## GaAlTeS [No. 156]
r2SCAN+SOC results
valence spin splitting: 0.00 meV
conduction spin splitting: 0.00 meV
conduction spin splitting coefficient α: 0.06 eV Å

## C2H6O6Zn [No. 14]
r2SCAN+SOC results
valence spin splitting: 0.00 meV
valence spin splitting coefficient α: 0.00 eV Å
conduction spin splitting: 0.00 meV
conduction spin splitting coefficient α: 0.00 eV Å

## C14H18Br2N2S2 [No. 2]
r2SCAN+SOC results
valence spin splitting: 0.00 meV
valence spin splitting coefficient α: 0.00 eV Å
conduction spin splitting: 0.00 meV
conduction spin splitting coefficient α: 0.00 eV Å

## aluminum telluride [No. 9]
r2SCAN+SOC results
valence spin splitting: 7 meV
valence spin splitting coefficient α: 0.17 eV Å
conduction spin splitting: 0.00 meV
conduction spin splitting coefficient α: 0.23 eV Å

## Cs3Sr2PaO6 [C2/m]
r2SCAN+SOC results
valence spin splitting: 0.00 meV
valence spin splitting coefficient α: 0.00 eV Å
conduction spin splitting: 0.00 meV
conduction spin splitting coefficient α: 0.00 eV Å

## ZnCl6 [No. 2]
r2SCAN+SOC results
valence spin splitting: 0.00 meV
valence spin splitting coefficient α: 0.00 eV Å
conduction spin splitting: 0.00 meV
conduction spin splitting coefficient α: 0.00 eV Å

## C13H14FNO6 [No. 2]
r2SCAN+SOC results
valence spin splitting: 0.00 meV
valence spin splitting coefficient α: 0.00 eV Å
conduction spin splitting: 0.00 meV
conduction spin splitting coefficient α: 0.00 eV Å

## C10H11BrN3O3Re [No. 2]
r2SCAN+SOC results
valence spin splitting: 0.00 meV
valence spin splitting coefficient α: 0.00 eV Å
conduction spin splitting: 0.00 meV
conduction spin splitting coefficient α: 0.00 eV Å